Formula & Space group & Functional & Remark & Result \\
\hline
Ti2Al5Ag & No. 38 & PET-OMat-S (machine-learned potential) & - & Voigt–Reuss–Hill shear modulus 62.23 GPa; Hill Young's modulus E_H 156.8 GPa; highest Gamma-point phonon wavenumber of the calculated cell 343.2 cm^-1; mixing energy relative to TiAg3 and TiAl3 in the P63/mmc structure -45.12 meV atom⁻¹; ν_VRH 0.260; polycrystalline longitudinal elastic wave velocity v_l 6.624 km s⁻¹ \\
BeCuGaSe3 & Cm & SevenNet-0+D3(BJ) (machine-learned potential) & - & Voigt–Reuss–Hill shear modulus 27.62 GPa; Hill Young's modulus E_H 73.44 GPa; ν_VRH 0.329; polycrystalline longitudinal elastic wave velocity v_l 4.543 km s⁻¹; polycrystalline shear wave velocity 2.292 km s⁻¹; θ_D^el 282.1 K \\
LaZnInGa2 & No. 44 & PET-OMAD-S (machine-learned potential) & - & Voigt–Reuss–Hill shear modulus 20.43 GPa; Hill Young's modulus E_H 55.43 GPa; ν_VRH 0.357; polycrystalline longitudinal elastic wave velocity v_l 3.543 km s⁻¹; polycrystalline shear wave velocity 1.671 km s⁻¹; θ_D^el 203.5 K \\
Ge4AsP3 & No. 107 & SevenNet-0 (machine-learned potential) & - & Voigt–Reuss–Hill shear modulus 18.38 GPa; Hill Young's modulus E_H 50.54 GPa; C11 153.1 GPa; C12 20.66 GPa; C13 47.01 GPa; C33 82.17 GPa \\
InB4N5 & Imm2 & PET-OMat-S (machine-learned potential) & - & Voigt–Reuss–Hill shear modulus 207.3 GPa; Hill Young's modulus E_H 502.3 GPa; ν_VRH 0.211; polycrystalline longitudinal elastic wave velocity v_l 10.56 km s⁻¹; polycrystalline shear wave velocity 6.388 km s⁻¹; θ_D^el 1076 K \\
MgSc2HfO6 & R-3 & PET-OMAD-S (machine-learned potential) & - & Voigt–Reuss–Hill shear modulus 74.72 GPa; Hill Young's modulus E_H 186.3 GPa; C11 341.4 GPa; C12 121.1 GPa; C13 44.43 GPa; C33 138.9 GPa \\
Au4SiP & No. 166 & PET-OMat-S (machine-learned potential) & - & Voigt–Reuss–Hill shear modulus 17.98 GPa; Hill Young's modulus E_H 50.77 GPa; C11 118.6 GPa; C12 86.63 GPa; C13 84.07 GPa; C33 119.1 GPa \\
LiAg2SbS4 & I-4 & SOGGA11 & - & Voigt–Reuss–Hill shear modulus 14.17 GPa; Hill Young's modulus E_H 36.19 GPa; C11 41.25 GPa; C12 21.10 GPa; C13 19.66 GPa \\
Sc2ZrGaN & No. 123 & MACE-MPA-0 (machine-learned potential) & - & Voigt–Reuss–Hill shear modulus 83.52 GPa; Hill Young's modulus E_H 203.0 GPa; C11 213.9 GPa; C12 71.26 GPa; C13 66.22 GPa; C33 235.7 GPa \\
PbSn3TeSe3 & No. 38 & MACE-MPA-0 (machine-learned potential) & - & Voigt–Reuss–Hill shear modulus 10.16 GPa; Hill Young's modulus E_H 27.72 GPa; ν_VRH 0.364; polycrystalline longitudinal elastic wave velocity v_l 2.724 km s⁻¹; polycrystalline shear wave velocity 1.260 km s⁻¹; θ_D^el 135.9 K \\
Na2ScO6Br & No. 148 & MACE-MPA-0 (machine-learned potential) & - & Voigt–Reuss–Hill shear modulus 49.39 GPa; Hill Young's modulus E_H 128.2 GPa; C11 196.4 GPa; C12 75.97 GPa; C13 65.98 GPa; C33 152.8 GPa \\
Zr4NiCu & No. 123 & EAM (force field) & - & Voigt–Reuss–Hill shear modulus 40.52 GPa; Hill Young's modulus E_H 108.4 GPa; C11 135.6 GPa; C12 88.27 GPa; C13 102.7 GPa; C33 145.9 GPa \\
RbKCa2Sb2 & No. 99 & PBEsol & - & Voigt–Reuss–Hill shear modulus 9.64 GPa; Hill Young's modulus E_H 24.91 GPa; C11 39.52 GPa; C12 4.85 GPa; C13 14.58 GPa \\
Ti3Nb3Pt2 & No. 25 & MACE-MPA-0 (machine-learned potential) & - & Voigt–Reuss–Hill shear modulus 79.17 GPa; Hill Young's modulus E_H 209.5 GPa; ν_VRH 0.323; polycrystalline longitudinal elastic wave velocity v_l 5.492 km s⁻¹; polycrystalline shear wave velocity 2.808 km s⁻¹; θ_D^el 365.7 K \\
CaSn3Te4 & No. 221 & LDA & - & Voigt–Reuss–Hill shear modulus 27.21 GPa; Hill Young's modulus E_H 69.19 GPa; highest Gamma-point phonon wavenumber of the calculated cell 176.3 cm^-1; ν_VRH 0.271; polycrystalline longitudinal elastic wave velocity v_l 3.745 km s⁻¹; polycrystalline shear wave velocity 2.098 km s⁻¹ \\
ZrSn3Se8 & No. 10 & r²SCAN+rVV10 & - & Voigt–Reuss–Hill shear modulus 17.83 GPa; Hill Young's modulus E_H 44.99 GPa; ν_VRH 0.262 \\
ZrTa2Si2 & No. 127 & PET-OMAD-S (machine-learned potential) & - & Voigt–Reuss–Hill shear modulus 111.7 GPa; Hill Young's modulus E_H 275.5 GPa; C11 332.0 GPa; C12 78.95 GPa; C13 110.3 GPa; C33 285.5 GPa \\
MgCd2Zn3Te6 & No. 156 & MACE-MPA-0 (machine-learned potential) & - & Voigt–Reuss–Hill shear modulus 15.18 GPa; Hill Young's modulus E_H 40.29 GPa; C11 62.55 GPa; C12 28.33 GPa; C13 23.70 GPa; C33 72.48 GPa \\
Ti2NiAl8 & No. 123 & EAM (force field) & - & Voigt–Reuss–Hill shear modulus 19.27 GPa; Hill Young's modulus E_H 52.64 GPa; C11 85.77 GPa; C12 56.47 GPa; C13 55.63 GPa; C33 82.50 GPa \\
CuBi2MnO6 & No. 12 & PET-OMat-S (machine-learned potential) & not the ground state & Voigt–Reuss–Hill shear modulus 33.28 GPa; Hill Young's modulus E_H 89.93 GPa; ν_VRH 0.351; polycrystalline longitudinal elastic wave velocity v_l 4.189 km s⁻¹; polycrystalline shear wave velocity 2.007 km s⁻¹; θ_D^el 287.9 K \\
Na5LiTePo2 & No. 44 & PBEsol & - & Voigt–Reuss–Hill shear modulus 9.94 GPa; Hill Young's modulus E_H 25.42 GPa; highest Gamma-point phonon wavenumber of the calculated cell 233.9 cm^-1; mixing energy relative to Na6TePo2 and Li6TePo2 in the Immm structure 18.32 meV atom⁻¹; ν_VRH 0.278; polycrystalline longitudinal elastic wave velocity v_l 2.890 km s⁻¹ \\
K4ICl7 & No. 1 & r2SCAN & - & Voigt–Reuss–Hill shear modulus 5.01 GPa; Hill Young's modulus E_H 13.10 GPa; highest Gamma-point phonon wavenumber of the calculated cell 358.6 cm^-1; mixing energy relative to KCl2 and KI2 in the C2/m structure 56.36 meV atom⁻¹; ν_VRH 0.308; polycrystalline longitudinal elastic wave velocity v_l 2.914 km s⁻¹ \\
In2Ga3P4As & Imm2 & PET-OMat-S+D3(BJ) (machine-learned potential) & - & Voigt–Reuss–Hill shear modulus 38.12 GPa; Hill Young's modulus E_H 96.75 GPa; highest Gamma-point phonon wavenumber of the calculated cell 369.2 cm^-1; ν_VRH 0.269; Vickers hardness (empirical model) 5.756 GPa; polycrystalline longitudinal elastic wave velocity v_l 5.085 km s⁻¹ \\
Zr3IrRh2Zn3 & No. 189 & MACE-MPA-0 (machine-learned potential) & - & Voigt–Reuss–Hill shear modulus 28.37 GPa; Hill Young's modulus E_H 79.25 GPa; C11 174.1 GPa; C12 109.3 GPa; C13 122.3 GPa; C33 125.0 GPa \\
BiAlS3 & No. 11 & MACE-MPA-0 (machine-learned potential) & - & Voigt–Reuss–Hill shear modulus 21.09 GPa; Hill Young's modulus E_H 54.52 GPa; ν_VRH 0.293; polycrystalline longitudinal elastic wave velocity v_l 3.927 km s⁻¹; polycrystalline shear wave velocity 2.126 km s⁻¹; θ_D^el 246.1 K \\
Fe6Pt4NiPd & No. 139 & PET-OMat-S (machine-learned potential) & - & Voigt–Reuss–Hill shear modulus 84.51 GPa; Hill Young's modulus E_H 214.9 GPa; highest Gamma-point phonon wavenumber of the calculated cell 249.5 cm^-1; mixing energy relative to Fe3Pt2Pd and Fe3Pt2Ni in the P4/mmm structure 4.394 meV atom⁻¹; ν_VRH 0.272; polycrystalline longitudinal elastic wave velocity v_l 4.537 km s⁻¹ \\
Cd2Hg2ZnTe5 & No. 44 & Stillinger-Weber (force field) & - & Voigt–Reuss–Hill shear modulus 17.39 GPa; Hill Young's modulus E_H 46.16 GPa; ν_VRH 0.327; polycrystalline longitudinal elastic wave velocity v_l 3.163 km s⁻¹; polycrystalline shear wave velocity 1.604 km s⁻¹; θ_D^el 167.5 K \\
Ga2BP3 & Imm2 & PET-MAD-S 1.6 (machine-learned potential) & - & Voigt–Reuss–Hill shear modulus 71.73 GPa; Hill Young's modulus E_H 173.6 GPa; ν_VRH 0.210; Vickers hardness (empirical model) 10.83 GPa; polycrystalline longitudinal elastic wave velocity v_l 7.020 km s⁻¹; polycrystalline shear wave velocity 4.254 km s⁻¹ \\
BaSrSb2As2 & No. 6 & MACE-MPA-0 (machine-learned potential) & - & Voigt–Reuss–Hill shear modulus 15.86 GPa; Hill Young's modulus E_H 41.03 GPa; ν_VRH 0.294; polycrystalline longitudinal elastic wave velocity v_l 3.151 km s⁻¹; polycrystalline shear wave velocity 1.703 km s⁻¹; θ_D^el 179.6 K \\
LaAlWO6 & P312 & PET-MAD-S 1.6 (machine-learned potential) & - & Voigt–Reuss–Hill shear modulus 64.21 GPa; Hill Young's modulus E_H 168.6 GPa; C11 274.6 GPa; C12 124.1 GPa; C13 89.60 GPa; C33 214.2 GPa \\
In3PAsSb & No. 156 & PET-MAD-S 1.6 (machine-learned potential) & - & Voigt–Reuss–Hill shear modulus 24.25 GPa; Hill Young's modulus E_H 63.15 GPa; C11 88.35 GPa; C12 36.65 GPa; C13 32.06 GPa; C33 101.0 GPa \\
NaCa2PO & P4/mmm & PET-OMAD-S+D3(BJ) (machine-learned potential) & - & Voigt–Reuss–Hill shear modulus 54.37 GPa; Hill Young's modulus E_H 129.7 GPa; C11 161.7 GPa; C12 37.70 GPa; C13 20.65 GPa; C33 153.2 GPa \\